Simulation summary

1. Ba3Mg6Pt3Ag2Au (space group Fmm2, No. 42): r²SCAN formation energy -0.59 eV/atom
2. Rh4CoNi5 (space group C2/m): r²SCAN formation energy 0.01 eV/atom
3. intermetallic Sr2Pd6CuAg3 (space group P-6m2, No. 187): BEEF-vdW formation energy -0.36 eV/atom
4. GaSn2As (gallium tin arsenide) (space group I-42d, No. 122): SevenNet-l3i5 (machine-learned potential) formation energy 0.06 eV/atom
5. Ni6AuAg3Sn2 (space group P3m1): r²SCAN formation energy 0.09 eV/atom
6. tetragonal AgInS2: PET-MAD-S 1.6 (machine-learned potential) formation energy -0.59 eV/atom
7. LaCeCoNiN (space group Imma, No. 74): GGA-PBEsol formation energy -0.57 eV/atom
8. RuAsTe (space group P21/c): HSE (remark: doubtful: it includes the strain energy of another functional's geometry) formation energy -0.62 eV/atom
9. BaLaSi2 (space group Cmcm): r²SCAN+rVV10 (remark: doubtful: it includes the strain energy of another functional's geometry) formation energy -0.69 eV/atom
10. Al3GaBi4S8 (space group P-1): GGA-PBEsol formation energy -0.72 eV/atom
11. V2WSi5Ge (space group C2, No. 5): GGA-PBEsol formation energy -0.46 eV/atom
12. YGe2NbO6 (space group Amm2, No. 38): HSE formation energy -2.25 eV/atom
13. Sc2MnGe2 (scandium manganese germanide) (space group P4/mbm, No. 127): r²SCAN (remark: not the ground state) formation energy -0.76 eV/atom
14. Cs5CuSb2 (cesium copper antimonide) (space group R-3m, No. 166): r²SCAN formation energy -0.49 eV/atom
15. Cs3ScF6 (cesium scandium fluoride) (space group Fm-3m, No. 225): GGA-PBEsol formation energy -3.30 eV/atom
16. HfTa2Te6 (hafnium tantalum telluride) (space group C2/m, No. 12): r²SCAN+D3(BJ) formation energy -0.57 eV/atom
17. Sc3In2Se6 (scandium indium selenide) (space group C2/m, No. 12): HSE (remark: doubtful: it includes the strain energy of another functional's geometry) formation energy -1.43 eV/atom
18. ScHfZrAl3 (space group Imm2): r²SCAN+SOC (remark: doubtful: it includes the strain energy of another functional's geometry) formation energy -0.45 eV/atom
19. Sc2Ag2Cr3WO16 (space group P-4m2, No. 115): MS0 (remark: doubtful: it includes the strain energy of another functional's geometry) formation energy -1.96 eV/atom
20. TaMo3Se8 (space group P-6m2): vdW-DF-C09 (remark: doubtful: it includes the strain energy of another functional's geometry) formation energy -0.69 eV/atom
21. RbAuO (rubidium gold oxide) (space group I4/mmm, No. 139): MACE-MPA-0 (machine-learned potential) formation energy -0.93 eV/atom
22. Y3GaSe6 (space group Cmc21): AM05 (remark: doubtful: it includes the strain energy of another functional's geometry) formation energy -1.62 eV/atom
23. K3RbCdP2 (space group R3m): GGA-PBEsol formation energy -0.32 eV/atom
24. Sc5As4Se (space group Immm, No. 71): rev-vdW-DF2 (remark: doubtful: it includes the strain energy of another functional's geometry) formation energy -1.51 eV/atom
25. intermetallic Hf3ZrRh2 (space group P4/mmm, No. 123): BEEF-vdW (remark: doubtful: it includes the strain energy of another functional's geometry) formation energy -0.59 eV/atom
26. intermetallic HfNbSn (space group I4/mmm, No. 139): r²SCAN+SOC (remark: doubtful: it includes the strain energy of another functional's geometry) formation energy -0.36 eV/atom
27. intermetallic TaRh2 (space group Cmcm, No. 63): GGA-PBEsol formation energy -0.55 eV/atom
28. TiHf2NbO8 (titanium hafnium niobium oxide) (space group Cmmm, No. 65): MACE-MPA-0 (machine-learned potential) formation energy -3.28 eV/atom
29. Ir3Rh3Al8 (space group Pm): BEEF-vdW formation energy -0.85 eV/atom
30. ZrTiNb2Si8 (zirconium titanium niobium silicide) (space group C222, No. 21): PET-OMat-S (machine-learned potential) formation energy -0.54 eV/atom
31. intermetallic MoPt2 (space group Immm, No. 71): PET-MAD-S 1.6 (machine-learned potential) formation energy -0.38 eV/atom
32. intermetallic Ba2Au (space group Fd-3m, No. 227): r²SCAN+SOC (remark: doubtful: it includes the strain energy of another functional's geometry) formation energy -0.56 eV/atom